* Mg₂AlSbN₄ (Pmn2₁, orthorhombic): a calculation of effective masses (r2SCAN on HSE06's structure, without spin-orbit coupling) holes' distance to the next band at their edge 0.11 eV
* SrCu₂GeS₄ (P3₁21, trigonal): a calculation of effective masses (r2SCAN on HSE06's structure, without spin-orbit coupling) holes' distance to the next band at their edge 0.07 eV
* ZnAl₂GeN₄ (I4̄2m, tetragonal): a calculation of effective masses (r2SCAN on HSE06's structure, without spin-orbit coupling) holes' distance to the next band at their edge 0.00 eV
* Al₂SnO₅ (Cmcm, orthorhombic): a calculation of effective masses (r2SCAN on HSE06's structure, without spin-orbit coupling) holes' distance to the next band at their edge 0.26 eV
* Bi2SnSe4 (R-3m): r2SCAN holes' distance to the next band at their edge 1.06 eV
* HgGa2S2 (R-3m): r2SCAN holes' distance to the next band at their edge 2.46 eV